compound & case & theory & remark & harmonic wavenumber [cm-1] \\
\hline
α-cristobalite SiO2(101) with 4.9 single silanols per nm² & band of the symmetric La-O stretch of OH bonded to La (one mode per cell) at the reacting site before the step La-O-H* + Hf(NMe2)4 → La-O-Hf(NMe2)3* + HNMe2 (earlier: LaCp3 binds at O-H and loses Cp as CpH, then H2O replaces the grafted group's Cp with OH, releasing CpH (twice)), 1.6 nm² cell & rev-vdW-DF2 & such values missed their lab check in r2SCAN+rVV10; other bonds also changed, which the equation doesn't show; less sure, as it couples to atoms that were held & 494 \\